Q: What does RPBE//rev-vdW-DF2 give for CH$_{3}$CHOH on Ir(111) with 7.8 preadsorbed CO per nm² (periodic surface cell of 1.03 square nanometres) (remark: the same calculation in rev-vdW-DF2 missed its lab check on clean surfaces; the layer rearranges into a higher form than its reference, and a lower one may exist)?
A: The formation energy (gas-phase references: CH$_{4}$, H$_{2}$O, H$_{2}$) is 3.51 eV and the adsorption energy difference from the bare surface (positive if weaker) is 1.17 eV.

Task: estimate the PBEsol on HSE06 geometries result for Mg on C's site next to Si on C's site in C (Fd-3m) (charge -1, spin 1/2, about Cs symmetry, nucleus: C with 4 C at 1.49 to 1.58 Å, 2.2 Å from the atom with the most spin, mean of 2 alike).
Answer: A$_{iso}$(¹³C) 37.2 MHz, axial component b of the carbon-13 hyperfine tensor (A∥ = a + 2b) 1.39 MHz and site spin magnetisation (Voronoi-cell integration) 0.019 electrons